Simulation summary

1. intermetallic MgAg$_{6}$Ga$_{5}$ in C2/m: r²SCAN volume-normalised absorption cross-section of a small spherical particle in water over 400–700 nm 8.4 μm²/μm³, volume-normalised absorption cross-section of a small spherical particle in water over 700–1350 nm 2.1 μm²/μm³
2. ordered Hf$_{0.75}$Ti$_{0.25}$P in P3m1: r²SCAN volume-normalised absorption cross-section of a small spherical particle in water over 400–700 nm 17 μm²/μm³, volume-normalised absorption cross-section of a small spherical particle in water over 700–1350 nm 5.3 μm²/μm³
3. intermetallic Sr$_{2}$Mg$_{3}$GaSn$_{4}$ in P-4m2: r²SCAN volume-normalised absorption cross-section of a small spherical particle in water over 400–700 nm 11 μm²/μm³, volume-normalised absorption cross-section of a small spherical particle in water over 700–1350 nm 5.9 μm²/μm³
4. LaPd in Pnma: r²SCAN volume-normalised absorption cross-section of a small spherical particle in water over 400–700 nm 18 μm²/μm³, volume-normalised absorption cross-section of a small spherical particle in water over 700–1350 nm 6.7 μm²/μm³
5. ScBa$_{3}$Te$_{2}$O$_{9}$ in P-3m1: r²SCAN volume-normalised absorption cross-section of a small spherical particle in water over 400–700 nm 5.1 μm²/μm³, volume-normalised absorption cross-section of a small spherical particle in water over 700–1350 nm 1.8 μm²/μm³
6. rhodium palladium boride (RhPd$_{3}$B$_{2}$) in Pm: r²SCAN volume-normalised absorption cross-section of a small spherical particle in water over 400–700 nm 19 μm²/μm³, volume-normalised absorption cross-section of a small spherical particle in water over 700–1350 nm 6.5 μm²/μm³
7. intermetallic RuAl$_{12}$ in Im-3: r²SCAN volume-normalised absorption cross-section of a small spherical particle in water over 400–700 nm 6.9 μm²/μm³, volume-normalised absorption cross-section of a small spherical particle in water over 700–1350 nm 2.3 μm²/μm³
8. intermetallic Sr$_{2}$Ag in C2/m: r²SCAN volume-normalised absorption cross-section of a small spherical particle in water over 400–700 nm 62 μm²/μm³, volume-normalised absorption cross-section of a small spherical particle in water over 700–1350 nm 6.6 μm²/μm³
9. YMgPd2In4 in Amm2: r²SCAN volume-normalised absorption cross-section of a small spherical particle in water over 400–700 nm 16 μm²/μm³, volume-normalised absorption cross-section of a small spherical particle in water over 700–1350 nm 5.3 μm²/μm³
10. magnesium indium silicide (Mg$_{2}$InSi) in P2$_{1}$/m: r²SCAN volume-normalised absorption cross-section of a small spherical particle in water over 400–700 nm 8.8 μm²/μm³, volume-normalised absorption cross-section of a small spherical particle in water over 700–1350 nm 4.3 μm²/μm³
11. Y$_{2}$CTe in P6$_{3}$/mmc: r²SCAN volume-normalised absorption cross-section of a small spherical particle in water over 400–700 nm 13 μm²/μm³, volume-normalised absorption cross-section of a small spherical particle in water over 700–1350 nm 3.4 μm²/μm³
12. intermetallic V$_{4}$Al$_{3}$ in I4/mmm: r²SCAN volume-normalised absorption cross-section of a small spherical particle in water over 400–700 nm 9.7 μm²/μm³, volume-normalised absorption cross-section of a small spherical particle in water over 700–1350 nm 4.3 μm²/μm³
13. intermetallic LaGa$_{2}$Al$_{4}$ in Cmmm: r²SCAN volume-normalised absorption cross-section of a small spherical particle in water over 400–700 nm 9.5 μm²/μm³, volume-normalised absorption cross-section of a small spherical particle in water over 700–1350 nm 2.9 μm²/μm³
14. intermetallic BaZn$_{2}$GaAl in I-4m2: r²SCAN volume-normalised absorption cross-section of a small spherical particle in water over 400–700 nm 15 μm²/μm³, volume-normalised absorption cross-section of a small spherical particle in water over 700–1350 nm 6.0 μm²/μm³
15. intermetallic LaIn$_{2}$Bi$_{3}$ in Cmmm: r2SCAN+rVV10 volume-normalised absorption cross-section of a small spherical particle in water over 400–700 nm 12 μm²/μm³, volume-normalised absorption cross-section of a small spherical particle in water over 700–1350 nm 2.7 μm²/μm³
16. intermetallic Sc$_{2}$Ni$_{2}$Ga$_{3}$ in C2/m: r²SCAN volume-normalised absorption cross-section of a small spherical particle in water over 400–700 nm 17 μm²/μm³, volume-normalised absorption cross-section of a small spherical particle in water over 700–1350 nm 6.1 μm²/μm³